DFT results

According to vdW-DF3-opt1, a neutral Zr-on-Sn antisite in a sheet of ZrTiSnS6 (36-atom cell) has an ionization potential (IP) of 6.46 eV.